{"compound": "LuFe2O4", "space_group": "C2/m", "method": "r²SCAN+U", "O 2p orbital occupancy per atom": 5.1, "O 2p-band center vs. E_F (occupied states) [eV]": -4.91}
{"compound": "Ca-Y-Ga compound CaYGa", "space_group": "No. 63", "method": "DFT (r2SCAN)", "L*": 75, "CIE 1976 a* coordinate": -4, "colour coordinate b*": 4, "C*_ab": 5}